Calculated properties

With r2SCAN+rVV10, we obtain for the reaction Ru(tmm)(CO)3 → Ru(tmm)(CO)2* + CO (Ru(tmm)(CO)3 = tricarbonyl(trimethylenemethane)ruthenium) on aminated m-HfO₂(001) with 3.8 bridging NH₂/nm² and 3.8 bridging OH/nm² (slab cell with a surface area of 1.06 nm²) (remark: the slab has a lower form) a product-state length of the newly formed Ru–O bond of 2.35 angstrom.
With r2SCAN+rVV10, we obtain for the reaction RuCp2 → Ru(C5H5)* + C5H5* (opening one of the surface's Si-O bonds; RuCp2 = bis(cyclopentadienyl)ruthenium) on amorphous SiO₂ surface with a Si-CH₃ density of 4.1 nm⁻² (slab cell with a surface area of 1.45 nm²) (remark: may include the release of crowding strain; one patch of a glass that a learned potential made; the slab may have a lower form) a product-state length of the newly formed Ru–O bond of 2.06 angstrom and a product-state length of the newly formed C–Si bond of 1.92 angstrom.